| formula | case | functional | remark | shortest bond from adsorbate P to surface Ta [Å] |
|---|---|---|---|---|
| PH3 adsorbed at the bare (100) face of cubic TaN, distorted | molecular adsorption, coverage 0.65 nm⁻² | vdW-DF2 | the thin slab distorts; the surface is metastable, as it has a lower form | 2.68 |